orthorhombic Ag2CrGaF8(010) (space group Cmmm), 7.6 Å film by DFT-LDA => net magnetic moment 0.25 μB per atom
tetragonal Cu4MnTe4 (space group I-42m) by DFT (PBEsol) => net magnetic moment 0.35 μB per atom
trigonal CrMoCN(11-20) (space group P-3m1), 5.5 Å film by r2SCAN meta-GGA (remark: doubtful) => net magnetic moment 0.24 μB per atom
monoclinic Hf2Ti2CrN4 (space group Cm) by HSE06 hybrid DFT => net magnetic moment 0.15 μB per atom
RbNiBr3 (space group P63/mmc) by HSEsol (remark: not the ground state) => net magnetic moment 0.40 μB per atom
monoclinic Co3Ga2SnGe (space group C2/c) by r2SCAN meta-GGA => net magnetic moment 0.23 μB per atom
RbMgCrBr6 (space group P312), (11-20) surface, 10.0 Å film by HSE06 hybrid DFT => net magnetic moment 0.33 μB per atom
tetragonal MoCo2Ni (space group I-4m2) by SCAN+rVV10 => net magnetic moment 0.64 μB per atom
cubic Rb2MnHgCl6 (space group Fm-3m) by r2SCAN meta-GGA (remark: not the ground state) => net magnetic moment 0.50 μB per atom
MnCo3B2 (space group Fmm2), (110) surface, 5.4 Å film by DFT (PBEsol) => net magnetic moment 0.86 μB per atom
trigonal KMnVF6(11-20) (space group P312), 5.5 Å film by r2SCAN meta-GGA => net magnetic moment 0.78 μB per atom
rhombohedral Rh4Co(11-20) (space group R-3m), 5.3 Å film by r2SCAN+rVV10 => net magnetic moment 1.33 μB per atom